Ni$_5$Te$_8$ (P$\bar{3}$m1)
functional: GGA-PBE
electronic density of states near the Fermi level (within about 0.4 eV): 0.593 states/eV per atom